Simulation summary

C3 O9 Y2 (space group I2$_{1}$3)
functional: r2SCAN
largest longitudinal component of the piezoelectric stress tensor in any direction: 0.12 C/m²
maximum longitudinal piezoelectric strain constant: 3.1 pC/N
maximum shear piezoelectric coefficient d: 5.4 pC/N
unsigned hydrostatic piezo coefficient d$_{h}$: 0.0 pC/N
maximum longitudinal g coefficient: 47.7 mV m/N
highest electromechanical coupling constant K² (thickness mode): 0.2 %

Li2 Mg1 Si1 (space group P-43m)
functional: r2SCAN
largest longitudinal component of the piezoelectric stress tensor in any direction: 0.19 C/m²
maximum longitudinal piezoelectric strain constant: 1.5 pC/N
maximum shear piezoelectric coefficient d: 2.6 pC/N
unsigned hydrostatic piezo coefficient d$_{h}$: 0.0 pC/N
maximum longitudinal g coefficient: 6.4 mV m/N
highest electromechanical coupling constant K² (thickness mode): 0.1 %

Bi1 Ga1 Ni2 Ti2 (space group I-42d)
functional: r2SCAN
largest longitudinal component of the piezoelectric stress tensor in any direction: 0.63 C/m²
maximum longitudinal piezoelectric strain constant: 4.3 pC/N
maximum shear piezoelectric coefficient d: 8.3 pC/N
unsigned hydrostatic piezo coefficient d$_{h}$: 0.0 pC/N
maximum longitudinal g coefficient: 16.3 mV m/N
highest electromechanical coupling constant K² (thickness mode): 0.7 %

Cs1 I1 O3 (space group R3m)
functional: r2SCAN
largest longitudinal component of the piezoelectric stress tensor in any direction: 0.72 C/m²
maximum longitudinal piezoelectric strain constant: 24.3 pC/N
maximum shear piezoelectric coefficient d: 44.0 pC/N
unsigned hydrostatic piezo coefficient d$_{h}$: 19.8 pC/N
maximum longitudinal g coefficient: 332 mV m/N
highest electromechanical coupling constant K² (thickness mode): 20.7 %

Al1 Ga1 Se4 Zn1 (space group I-4)
functional: r2SCAN
largest longitudinal component of the piezoelectric stress tensor in any direction: 0.09 C/m²
maximum longitudinal piezoelectric strain constant: 1.1 pC/N
maximum shear piezoelectric coefficient d: 2.4 pC/N
unsigned hydrostatic piezo coefficient d$_{h}$: 0.0 pC/N
maximum longitudinal g coefficient: 14.2 mV m/N
highest electromechanical coupling constant K² (thickness mode): 0.1 %

Ag2 Ba1 S2 Se2 Sn1 (space group C2)
functional: r²SCAN+rVV10 and r²SCAN
largest longitudinal component of the piezoelectric stress tensor in any direction: 0.18 C/m²
maximum longitudinal piezoelectric strain constant: 5.5 pC/N
maximum shear piezoelectric coefficient d: 10.4 pC/N
unsigned hydrostatic piezo coefficient d$_{h}$: 1.0 pC/N
maximum longitudinal g coefficient: 51.0 mV m/N
highest electromechanical coupling constant K² (thickness mode): 0.5 %

ZnGaON (space group Pca21)
functional: r2SCAN
largest longitudinal component of the piezoelectric stress tensor in any direction: 0.91 C/m²
maximum longitudinal piezoelectric strain constant: 4.7 pC/N
maximum shear piezoelectric coefficient d: 7.3 pC/N
unsigned hydrostatic piezo coefficient d$_{h}$: 0.6 pC/N
maximum longitudinal g coefficient: 45.9 mV m/N
highest electromechanical coupling constant K² (thickness mode): 2.8 %

Cu2ZnSiSeS3 (space group Cm)
functional: r2SCAN
largest longitudinal component of the piezoelectric stress tensor in any direction: 0.13 C/m²
maximum longitudinal piezoelectric strain constant: 1.2 pC/N
maximum shear piezoelectric coefficient d: 2.2 pC/N
unsigned hydrostatic piezo coefficient d$_{h}$: 0.5 pC/N
maximum longitudinal g coefficient: 15.1 mV m/N
highest electromechanical coupling constant K² (thickness mode): 0.1 %

Al1 In1 Mg1 Te4 (space group I-4)
functional: r²SCAN+rVV10 and r²SCAN
largest longitudinal component of the piezoelectric stress tensor in any direction: 0.14 C/m²
maximum longitudinal piezoelectric strain constant: 3.2 pC/N
maximum shear piezoelectric coefficient d: 7.1 pC/N
unsigned hydrostatic piezo coefficient d$_{h}$: 0.0 pC/N
maximum longitudinal g coefficient: 37.7 mV m/N
highest electromechanical coupling constant K² (thickness mode): 0.4 %

K2 Nd1 O15 P5 (space group Cc)
functional: r2SCAN
largest longitudinal component of the piezoelectric stress tensor in any direction: 0.23 C/m²
maximum longitudinal piezoelectric strain constant: 5.0 pC/N
maximum shear piezoelectric coefficient d: 7.5 pC/N
unsigned hydrostatic piezo coefficient d$_{h}$: 1.0 pC/N
maximum longitudinal g coefficient: 82.8 mV m/N
highest electromechanical coupling constant K² (thickness mode): 1.0 %

Ag2CuTaTe4 (space group P-42m)
functional: r²SCAN+rVV10 and r²SCAN
largest longitudinal component of the piezoelectric stress tensor in any direction: 0.11 C/m²
maximum longitudinal piezoelectric strain constant: 4.7 pC/N
maximum shear piezoelectric coefficient d: 11.3 pC/N
unsigned hydrostatic piezo coefficient d$_{h}$: 0.0 pC/N
maximum longitudinal g coefficient: 67.4 mV m/N
highest electromechanical coupling constant K² (thickness mode): 0.4 %

Cu2MnSiS4 (space group Pmn21)
functional: r²SCAN and PBEsol+U
largest longitudinal component of the piezoelectric stress tensor in any direction: 0.31 C/m²
maximum longitudinal piezoelectric strain constant: 3.4 pC/N
maximum shear piezoelectric coefficient d: 4.7 pC/N
unsigned hydrostatic piezo coefficient d$_{h}$: 0.3 pC/N
maximum longitudinal g coefficient: 39.0 mV m/N
highest electromechanical coupling constant K² (thickness mode): 0.7 %

O1 Pb1 (space group Pmn2$_{1}$)
functional: r²SCAN+rVV10 and r²SCAN
largest longitudinal component of the piezoelectric stress tensor in any direction: 4.78 C/m²
unsigned hydrostatic piezo coefficient d$_{h}$: 72.8 pC/N
maximum longitudinal g coefficient: 162 mV m/N
highest electromechanical coupling constant K² (thickness mode): 56.7 %
maximum thickness-shear electromechanical coupling coefficient k²: 86.2 %

Ba2 S4 Sn1 (space group Ama2)
functional: r²SCAN+rVV10 and r²SCAN
largest longitudinal component of the piezoelectric stress tensor in any direction: 0.37 C/m²
maximum longitudinal piezoelectric strain constant: 12.2 pC/N
maximum shear piezoelectric coefficient d: 25.2 pC/N
unsigned hydrostatic piezo coefficient d$_{h}$: 1.8 pC/N
maximum longitudinal g coefficient: 122 mV m/N
highest electromechanical coupling constant K² (thickness mode): 2.6 %

Zr2Pt2GaBi (space group I-42d)
functional: r2SCAN
largest longitudinal component of the piezoelectric stress tensor in any direction: 0.07 C/m²
maximum longitudinal piezoelectric strain constant: 0.5 pC/N
maximum shear piezoelectric coefficient d: 1.3 pC/N
unsigned hydrostatic piezo coefficient d$_{h}$: 0.0 pC/N
maximum longitudinal g coefficient: 2.7 mV m/N
highest electromechanical coupling constant K² (thickness mode): 0.0 %

Se1 Te2 Zn3 (space group Cc)
functional: r²SCAN+rVV10 and r²SCAN
largest longitudinal component of the piezoelectric stress tensor in any direction: 0.05 C/m²
maximum longitudinal piezoelectric strain constant: 0.6 pC/N
maximum shear piezoelectric coefficient d: 1.0 pC/N
unsigned hydrostatic piezo coefficient d$_{h}$: 0.1 pC/N
maximum longitudinal g coefficient: 6.8 mV m/N
highest electromechanical coupling constant K² (thickness mode): 0.0 %

Be2 Ge1 O7 Sm2 (space group P-42$_{1}$m)
functional: r2SCAN
largest longitudinal component of the piezoelectric stress tensor in any direction: 0.25 C/m²
maximum longitudinal piezoelectric strain constant: 1.5 pC/N
maximum shear piezoelectric coefficient d: 2.7 pC/N
unsigned hydrostatic piezo coefficient d$_{h}$: 0.0 pC/N
maximum longitudinal g coefficient: 14.7 mV m/N
highest electromechanical coupling constant K² (thickness mode): 0.2 %

As2 Ca1 F2 Fe2 Sr1 (space group P4mm)
functional: r²SCAN and PBEsol+U
largest longitudinal component of the piezoelectric stress tensor in any direction: 0.17 C/m²
maximum longitudinal piezoelectric strain constant: 1.7 pC/N
maximum shear piezoelectric coefficient d: 4.2 pC/N
unsigned hydrostatic piezo coefficient d$_{h}$: 0.5 pC/N
maximum longitudinal g coefficient: 8.8 mV m/N
highest electromechanical coupling constant K² (thickness mode): 0.1 %

Ge1 Ru1 S1 (space group Pmn2$_{1}$)
functional: r2SCAN
largest longitudinal component of the piezoelectric stress tensor in any direction: 0.88 C/m²
maximum longitudinal piezoelectric strain constant: 2.3 pC/N
maximum shear piezoelectric coefficient d: 3.5 pC/N
unsigned hydrostatic piezo coefficient d$_{h}$: 3.8 pC/N
maximum longitudinal g coefficient: 9.7 mV m/N
highest electromechanical coupling constant K² (thickness mode): 0.9 %

Hg1 Te2 Zn1 (space group Cm)
functional: r²SCAN+rVV10 and r²SCAN
largest longitudinal component of the piezoelectric stress tensor in any direction: 0.09 C/m²
maximum longitudinal piezoelectric strain constant: 1.9 pC/N
maximum shear piezoelectric coefficient d: 3.2 pC/N
unsigned hydrostatic piezo coefficient d$_{h}$: 0.3 pC/N
maximum longitudinal g coefficient: 14.2 mV m/N
highest electromechanical coupling constant K² (thickness mode): 0.1 %

O4 P1 Sm1 (space group P6$_{4}$22)
functional: r2SCAN
largest longitudinal component of the piezoelectric stress tensor in any direction: 0.00 C/m²
maximum longitudinal piezoelectric strain constant: 0.0 pC/N
maximum shear piezoelectric coefficient d: 0.9 pC/N
unsigned hydrostatic piezo coefficient d$_{h}$: 0.0 pC/N
maximum longitudinal g coefficient: 0.0 mV m/N
highest electromechanical coupling constant K² (thickness mode): 0.0 %

Mo2 O7 Zn1 (space group P2$_{1}$)
functional: r2SCAN
largest longitudinal component of the piezoelectric stress tensor in any direction: 0.61 C/m²
maximum longitudinal piezoelectric strain constant: 62.8 pC/N
maximum longitudinal g coefficient: 537 mV m/N
highest electromechanical coupling constant K² (thickness mode): 30.5 %
maximum effective transverse piezoelectric coefficient e$_{31}$,f: 0.35 C/m²
energy harvesting figure of merit in the optimum orientation: 1.4 GPa

BaSiAs2 (space group I-42d)
functional: r²SCAN+rVV10 and r²SCAN
largest longitudinal component of the piezoelectric stress tensor in any direction: 0.35 C/m²
maximum longitudinal piezoelectric strain constant: 5.8 pC/N
maximum shear piezoelectric coefficient d: 19.1 pC/N
unsigned hydrostatic piezo coefficient d$_{h}$: 0.0 pC/N
maximum longitudinal g coefficient: 40.0 mV m/N
highest electromechanical coupling constant K² (thickness mode): 1.2 %

Cd5 O1 S4 (space group I-4m2)
functional: r2SCAN
largest longitudinal component of the piezoelectric stress tensor in any direction: 0.50 C/m²
maximum longitudinal piezoelectric strain constant: 10.4 pC/N
maximum shear piezoelectric coefficient d: 19.0 pC/N
unsigned hydrostatic piezo coefficient d$_{h}$: 0.0 pC/N
maximum longitudinal g coefficient: 110 mV m/N
highest electromechanical coupling constant K² (thickness mode): 2.7 %